{"compound": "Ba2MgF6", "space_group": "P-3m1", "system": "neutral Li at an interstitial site (Li(i)), 27-atom cell, from the pure elements", "method": "optB86b-vdW", "remark": "doubtful: it includes the strain energy of another functional's geometry", "defect formation energy [eV]": 1.8}
{"compound": "KH3Cu2P2O8F2", "space_group": "C2/m", "system": "neutral missing O atom (v(O)) (site 3 of 3), 36-atom cell, from the pure elements", "method": "DFT (r2SCAN)", "defect formation energy [eV]": 4.0}
{"compound": "K2Ag2TiSe4", "space_group": "C222", "system": "neutral Se-on-Ag antisite (Se(Ag)) (site 2 of 2), 36-atom cell, from the pure elements", "method": "DFT-PBEsol", "defect formation energy [eV]": 1.8}
{"compound": "B2 ZrCo", "space_group": "Pm-3m", "system": "neutral Zr-on-Co antisite, 32-atom cell, Zr-rich", "method": "DFT-PBEsol", "remark": "not the ground state", "defect formation energy [eV]": 1.1}
{"compound": "Ti6Al2P", "space_group": "P-62m", "system": "neutral P-on-Al antisite (P(Al)), 54-atom cell, from the pure elements", "method": "hybrid DFT (HSE06)", "remark": "doubtful: it includes the strain energy of another functional's geometry", "defect formation energy [eV]": -2.4}
{"compound": "Bi4Sb2SeTe8", "space_group": "P3m1", "system": "neutral Bi-on-Sb antisite (Bi(Sb)) (site 2 of 2), 45-atom cell, from the pure elements", "method": "SevenNet-l3i5+D3(BJ) (machine-learned potential)", "defect formation energy [eV]": -0.3}
{"compound": "Al5P2Sb3", "space_group": "R3m", "system": "neutral missing Sb atom (v(Sb)) (site 1 of 3), 70-atom cell, from the pure elements", "method": "DFT (r2SCAN)", "remark": "doubtful", "defect formation energy [eV]": 3.3}
{"compound": "WMoRuIr", "space_group": "Pmmm", "system": "neutral Ru-on-Mo antisite (Ru(Mo)), 32-atom cell, from the pure elements", "method": "hybrid DFT (HSE06)", "remark": "doubtful: it includes the strain energy of another functional's geometry", "defect formation energy [eV]": -0.1}
{"compound": "Ti2Al", "space_group": "P63/mmc", "system": "neutral Ti vacancy (11-fold site), 36-atom cell, Al-rich", "method": "DFT-PBEsol", "defect formation energy [eV]": 1.4}
{"compound": "MgScSe2", "space_group": "P-3m1", "system": "neutral Se self-interstitial (Se(i)), 36-atom cell, from the pure elements", "method": "DFT (LDA)", "remark": "doubtful: it includes the strain energy of another functional's geometry", "defect formation energy [eV]": 0.8}
{"compound": "SnGe2SSe2", "space_group": "P1", "system": "neutral S-on-Se antisite (S(Se)) (site 3 of 4), 36-atom cell, from the pure elements", "method": "DFT (LDA)", "remark": "doubtful: it includes the strain energy of another functional's geometry", "defect formation energy [eV]": -0.3}
{"compound": "germanium phosphide", "system": "neutral missing P atom (v(P)) in a sheet, 48-atom cell, P-rich", "method": "DFT (r2SCAN)", "remark": "doubtful: a missing or small moment may come from starting with too little spin, or none", "defect formation energy [eV]": 2.4}